DFT results

Se1 Zn1(11-20) surface [R3m], 6.0 Å slab / DFT (PBEsol) / electron affinity: 3.6 eV; vs experiment: Se1 Zn1 (F-43m): electron affinity 4.09 eV (approximate value)
W2S3Te [C2/m], sheet, 4 layers / BEEF-vdW / electron affinity: 3.7 eV
Hg1 S1 Se2 Zn2(100) surface [I-4m2], 8.0 Å slab / r2SCAN meta-GGA / electron affinity: 4.2 eV
F4 Nb1 O1 Tl1(100) surface [C2], 9.3 Å slab / HSE06 hybrid DFT / electron affinity: 3.6 eV
Hg1 S3 Sn2(100) surface [I4/mmm], 7.9 Å slab / r²SCAN+SOC / electron affinity: 3.5 eV
Ag1 Cl6 Rb2 Rh1, (10-10) slab, thickness ≈ 12 Å, indices referred to the ordered cell, Cs substituted for the outermost Rb / DFT (PBEsol) / electron affinity: 3.3 eV
Bi2 Co2 Sc1 Ta1(110) surface [Pmn2_1], 7.7 Å slab / r2SCAN meta-GGA / electron affinity: 3.7 eV
As1 F2 O1 Sb1 Sr2 Ti2(100) surface [I4mm], 8.1 Å slab / HSE06 hybrid DFT / electron affinity: 2.4 eV